First-principles data

At the HSE level, Sr2ZnCoO4 [Pmc2_1] shows an atomic volume of 13.8 Å^3/atom. At the r²SCAN+rVV10 level, Sn2Sb2Te5 [P-3m1] shows an atomic volume of 32.8 Å^3/atom. According to r²SCAN+rVV10, a (110) slab of Ga4SnSb2Se [I-42m] has a specific surface energy of 0.65 J/m². At the r²SCAN+rVV10 level, Y2PtP2S [P4/nmm] shows an enthalpy of formation of -1.49 eV/atom. According to r²SCAN, CaCO3 [P2_1] has a magnetization M of 0.00 μ_B/atom. According to r²SCAN, CaPtGa2O5 [P1] has a mass per unit volume of 6.71 g/cm^3, a formation energy with respect to competing phases of 133 meV atom⁻¹ and a cohesive energy Ec of 4.98 eV/atom. At the r²SCAN level, KAg(NO3)F [P2_12_12_1] shows a mass per unit volume of 3.58 g/cm^3, a formation energy with respect to competing phases of 25 meV atom⁻¹ and a cohesive energy Ec of 3.62 eV/atom. At the rev-vdW-DF2 level, BiTaCl8 [Pnma] shows a mass per unit volume of 3.76 g/cm^3 and a formation energy with respect to competing phases of 55 meV atom⁻¹. According to r²SCAN, Eu3Dy2Si3 [I422] (remark: 4f moments left out) has a largest atom-resolved magnetic moment of 6.86 μ_B, a net magnetization of 0.39 T, a spin polarization ratio at the Fermi energy (absolute value) of 15 % and a min(E_non-FM) − EFM of -5 meV per magnetic atom. At the vdW-DF-cx level, Tl2Sb2SeS3 [P-1] shows an enthalpy of formation of -0.33 eV/atom. According to r²SCAN+rVV10, MnBe2Sb [P3m1] has a largest atom-resolved magnetic moment of 3.42 μ_B, a net magnetization of 0.00 T, a spin polarization ratio at the Fermi energy (absolute value) of 0.00 % and a min(E_non-FM) − EFM of -39 meV per magnetic atom. According to r²SCAN, SbO2 [P-1] has a mass per unit volume of 4.81 g/cm^3, a formation energy with respect to competing phases of 76 meV atom⁻¹ and a cohesive energy Ec of 4.16 eV/atom. In the lab, SbO2 (phase not stated) shows a density of 6.64 g/cm³ (artificial, from specific gravity) and a cohesive energy of 4.1853 eV per atom (0 K).